Simulation summary

Within PBEsol, TiO2 in the rutile structure with Al on 2 of the Ti sites and 1 O site left vacant in 8 formula units (lowest arrangement found, (101) film strained 50% of the way to the lattice of SnO2, space group P1) (remark: not checked against measurements; the film keeps a shear from its dopants' order) is found to have a strain imposed on the film's plane through the basal lattice constant (positive if tensile) of 2.43 % and a strain imposed on the film's plane through lattice constant c (positive if tensile) of 4.48 %.
Within PBEsol, TiO2 in the rutile structure with La on 2 of the Ti sites and 1 O site left vacant in 8 formula units (lowest arrangement found, (110) film clamped to the lattice of SnO2, space group P1) (remark: not checked against measurements; the rutile cell is probably only metastable; the rutile cell is partly reconstructed; for one orientation of the dopants; the film keeps a shear from its dopants' order) is found to have a strain imposed on the film's plane through the basal lattice constant (positive if tensile) of -5.77 % and a strain imposed on the film's plane through lattice constant c (positive if tensile) of 6.65 %.